Compound	Case	Method	Remark	Result
InGaZnO4 (amorphous)	Ga atom (bonded to 4 O; 3.09 Å from the defect) at interstitial H (charge +1; as a hydroxyl; nearest metals Zn at 2.3 Å, Ga at 2.4 Å, Zn at 2.8 Å, In at 3.0 Å and Ga at 3.1 Å)	r²SCAN	such values missed their lab check; a learned potential made the glass; the structure isn't a minimum in HSE06; includes a lasting rearrangement of the glass	nuclear quadrupole coupling constant C_Q of ⁷¹Ga -5.7 MHz; EFG asymmetry parameter η 0.29
Ga2O3 (amorphous)	Ga atom (bonded to 5 O; 3.63 Å from the defect) at an O vacancy (charge +2; the missing O was bonded to 2 Ga; nearest metals Ga at 2.4 Å, Ga at 2.7 Å, Ga at 3.0 Å, Ga at 3.3 Å and Ga at 3.5 Å)	LAK on r2SCAN geometries	such values missed their lab check; a learned potential made the glass; the sign means little, as η is near 1	nuclear quadrupole coupling constant C_Q of ⁷¹Ga -18.6 MHz
amorphous In-Ga oxide (In:Ga = 2:1)	Ga atom (bonded to 5 O; 3.31 Å from the defect) at an O vacancy (charge 0; the missing O was bonded to 3 In and 1 Ga; nearest metals In at 1.7 Å, In at 2.0 Å, Ga at 2.2 Å, In at 2.7 Å and Ga at 3.3 Å)	HSE06 on r2SCAN geometries	such values missed their lab check; a learned potential made the glass; includes a lasting rearrangement of the glass; the sign means little, as η is near 1	nuclear quadrupole coupling constant C_Q of ⁷¹Ga 15.9 MHz
amorphous oxide with a metal composition of In:Ga:Zn = 5:1:3	Ga atom (neighbours O at 1.80, 1.81, 1.82 and 1.96 Å; nearest metal Ga at 3.02 Å; 2.63 Å from the defect) at interstitial H (charge +1; as a hydroxyl; nearest metals Zn at 2.4 Å, In at 2.6 Å, Ga at 2.6 Å, In at 2.8 Å and In at 3.1 Å)	r²SCAN	such values missed their lab check; a learned potential made the glass	nuclear quadrupole coupling constant C_Q of ⁷¹Ga 26.1 MHz; EFG asymmetry parameter η 0.24
amorphous In-Ga-Zn oxide (In:Ga:Zn = 3:1:2)	Ga atom (bonded to 4 O at 1.81 to 1.90 Å), defect-free, quenched sample 5	r²SCAN	such values missed their lab check; a learned potential made the glass	nuclear quadrupole coupling constant C_Q of ⁷¹Ga -12.9 MHz; EFG asymmetry parameter η 0.64
gallium zinc oxide (amorphous, 5 Ga per 1 Zn)	Ga atom (bonded to 4 O; 2.27 Å from the defect) at an O vacancy (charge +2; the missing O was bonded to 3 Ga; nearest metals Ga at 2.3 Å, Ga at 2.3 Å, Ga at 2.6 Å, Ga at 2.8 Å and Ga at 3.5 Å)	HSE06 on r2SCAN geometries	such values missed their lab check; a learned potential made the glass	nuclear quadrupole coupling constant C_Q of ⁷¹Ga 41.4 MHz
indium gallium oxide (amorphous, 1 In per 1 Ga)	Ga atom (bonded to 6 O; 3.72 Å from the defect) at an O vacancy holding one H (charge -1; as H on metal; the missing O was bonded to 1 In and 2 Ga; nearest metals In at 1.5 Å, Ga at 1.7 Å, Ga at 2.7 Å, Ga at 3.5 Å and In at 3.7 Å)	LAK on r2SCAN geometries	such values missed their lab check; a learned potential made the glass; metals trap two of the electrons, and in HSE06 such forms are almost never as stable as charge +1	nuclear quadrupole coupling constant C_Q of ⁷¹Ga -17.5 MHz
amorphous In-Ga oxide (In:Ga = 1:2)	Ga atom (bonded to 5 O at 1.88 to 2.08 Å), defect-free, quenched sample 2	r²SCAN	such values missed their lab check; a learned potential made the glass	nuclear quadrupole coupling constant C_Q of ⁷¹Ga -14.2 MHz; EFG asymmetry parameter η 0.73
gallium zinc oxide (amorphous, 1 Ga per 1 Zn)	Ga atom (bonded to 4 O; 3.99 Å from the defect) at interstitial H (charge +1; as a hydroxyl; nearest metals Zn at 2.3 Å, Zn at 2.4 Å, Zn at 2.5 Å, Zn at 2.8 Å and Zn at 3.2 Å)	LAK on r2SCAN geometries	such values missed their lab check; a learned potential made the glass	nuclear quadrupole coupling constant C_Q of ⁷¹Ga -20.4 MHz
amorphous oxide with a metal composition of In:Ga:Zn = 1:2:1	Ga atom (bonded to 6 O; to 5 O without the defect; 3.37 Å from the defect) at interstitial H (charge -1; as H on metal; nearest metals Zn at 1.7 Å, Ga at 1.9 Å, Ga at 2.5 Å, Ga at 2.8 Å and Zn at 3.1 Å)	r²SCAN	such values missed their lab check; a learned potential made the glass; usually not the lowest form at this charge; includes a lasting rearrangement of the glass	nuclear quadrupole coupling constant C_Q of ⁷¹Ga -7.7 MHz; EFG asymmetry parameter η 0.43
amorphous oxide with a metal composition of In:Ga:Zn = 1:3:2	Ga atom (bonded to 4 O; 3.01 Å from the defect) at interstitial H (charge -1; as a hydroxyl; nearest metals Zn at 2.2 Å, Ga at 2.5 Å, Ga at 2.7 Å, In at 2.8 Å and Ga at 3.0 Å)	LAK on r2SCAN geometries	such values missed their lab check; a learned potential made the glass; it may ionize in a larger cell; metals trap two of the electrons, and in HSE06 such forms are almost never as stable as charge +1; includes a lasting rearrangement of the glass	nuclear quadrupole coupling constant C_Q of ⁷¹Ga -17.5 MHz
amorphous In-Ga oxide (In:Ga = 1:5)	Ga atom (bonded to 4 O; 3.54 Å from the defect) at an O vacancy (charge +2; the missing O was bonded to 4 Ga; nearest metals Ga at 2.2 Å, Ga at 2.2 Å, Ga at 2.5 Å, Ga at 2.7 Å and Ga at 3.5 Å)	r²SCAN	such values missed their lab check; a learned potential made the glass	nuclear quadrupole coupling constant C_Q of ⁷¹Ga -24.2 MHz; EFG asymmetry parameter η 0.27